Computed values

When ZnIn in Fd3̄m is calculated with HISS+SOC (remark: doubtful), the mean Fermi velocity ⟨v_F⟩ is 15.40 10⁵ m/s. When PdPtNb₂ in P4/mmm is calculated with hybrid DFT (HSE06) (remark: doubtful), the mean Fermi velocity ⟨v_F⟩ is 6.215 10⁵ m/s.